- InGaZnO4 with an amorphous structure, In atom (bonded to 6 O; 3.57 Å from the defect) at interstitial H (charge -1; as H on metal; nearest metals Zn at 1.6 Å, Zn at 1.7 Å, Zn at 3.0 Å, Ga at 3.1 Å and Zn at 3.2 Å): HSE06 on r2SCAN geometries (remark: such values missed their lab check, which had only other elements; a learned potential made the glass; usually not the lowest form at this charge) quadrupole coupling constant C_Q of ¹¹⁵In -171 MHz
- amorphous In-Ga-Zn oxide (In:Ga:Zn = 2:2:1), In atom (bonded to 5 O at 2.09 to 2.24 Å), defect-free, quenched sample 4: HSE06 on r2SCAN geometries (remark: such values missed their lab check, which had only other elements; a learned potential made the glass) quadrupole coupling constant C_Q of ¹¹⁵In 261 MHz
- amorphous InZnO_x (In/Zn = 2/1), In atom (bonded to 5 O; 2.99 Å from the defect) at an O vacancy holding one H (charge +1; as H on metal; the missing O was bonded to 4 In; nearest metals In at 2.1 Å, In at 2.2 Å, In at 2.6 Å, In at 3.0 Å and In at 3.5 Å): LAK on r2SCAN geometries (remark: such values missed their lab check, which had only other elements; a learned potential made the glass) quadrupole coupling constant C_Q of ¹¹⁵In -264 MHz
- amorphous In2O3, In atom (bonded to 5 O at 2.06 to 2.27 Å), defect-free, quenched sample 3: LAK on r2SCAN geometries (remark: such values missed their lab check, which had only other elements; a learned potential made the glass) quadrupole coupling constant C_Q of ¹¹⁵In -166 MHz